Simulation summary

According to HSE06@PBE, the (11-20) surface of Ga2AlSb3 [P3m1] (8.8 Å film) has a calculated electronic band gap of 1.22 eV. At the PBE level, the NiCuBaAs2(1 0 0) surface [I-4m2, No. 119] (film thickness 6.3 Å) shows a work function φ of 3.57 eV. According to PBE, ScGdSi2 [Amm2, No. 38] has a density of states within about 0.4 eV of the Fermi energy of 0.640 states/eV per atom, an electron spin polarization in an energy window around E_F of -10.75 % and a largest single-site spin moment (m_max) of 6.995 Bohr magnetons. According to HSE06@PBE, LaYAlGaO6 [R3] has a calculated largest gap near E_F of 6.223 eV and a calculated energy gap between occupied and unoccupied states of 6.223 eV.